Computed values

bare (100) face of TiN, tricarbonyl(trimethylenemethane)ruthenium adsorbed on a full inhibitor layer of isopropanol (bound by iPrOH → C3H7O* + ½ H2; 5.0 per nm²), less one molecule per cell,, 1.78 nm² cell, gas at 10 Pa / transition-state theory on optB88-vdW//r²SCAN+rVV10 (remark: not checked against measurements; its electronic state is in doubt; with estimated vibrations) / log₁₀ of the equilibrium fractional surface coverage of the undissociated molecule at 250 °C, reactions excluded: -7.4